Crystal	Space group	System	Functional	Work function [eV]
strontium titanium bismuth oxide SrTi2Bi2O	P4/mmm	(001) face	DFT (r2SCAN)	2.3
Ge5Te6	C2/m	(10-1) surface	DFT (r2SCAN)	4.9
zirconium tantalum silicide Zr5TaSi4	P4/m	(210) face	r2SCAN+rVV10	3.9
B32 GaLi(210) slab	-	-	DFT (r2SCAN)	3.7
intermetallic Cu2HfGa(11-20) slab	P63/mmc	-	DFT (r2SCAN)	4.7
scandium osmium boride ScOsB2	Pnma	(210) face	DFT (r2SCAN)	4.5
EuI3 (europium(III) iodide)	Cmcm	(010) face	r2SCAN+rVV10	6.4
yttrium nickel germanide YNi6Ge4	R-3m	(11-23) face	DFT (r2SCAN)	4.2
ReSi (rhenium monosilicide)	P4/nmm	(112) face	DFT (r2SCAN)	5.0
intermetallic ScAgSn2(211) slab	P4/mmm	-	DFT (r2SCAN)	4.0
niobium telluride Nb3Te	Pm-3n	(100) face	r2SCAN+rVV10	3.9
intermetallic TiV2Mo(114) slab	Immm	-	r2SCAN+rVV10	4.1
hafnium rhodium germanide HfRhGe	Pnma	(210) face	DFT (r2SCAN)	4.5
Dy2RuSi2	C2/m	(20-1) surface	DFT (r2SCAN)	2.9
ruthenium boride Ru2B3	P63/mmc	(10-10) face	DFT (r2SCAN)	5.0
Ti8Si	C2/m	(40-3) surface	DFT (PBEsol)	3.9
tantalum tungsten silicide TaWSi4	P4/mmm	(111) face	DFT (r2SCAN)	4.1
Zr6AuIn	Pm-3	(221) surface	DFT (r2SCAN)	3.6
rock-salt scandium monosulfide(100) slab	Fm-3m	-	DFT (PBEsol)	2.9
calcium gadolinium oxide CaGdO2	R-3m	(10-14) face	r2SCAN+rVV10	3.1
hafnium nickel germanide HfNiGe	Pnma	(101) face, spin polarisation off	DFT (r2SCAN)	3.9
Hf2Ge	I4/mcm	(332) surface	DFT (r2SCAN)	4.1
lanthanum niobium nitride LaNbN2	Pnma	(012) face	DFT (r2SCAN)	2.4
strontium gallium germanide SrGaGe2	P-3m1	(10-13) face	r2SCAN+rVV10	3.9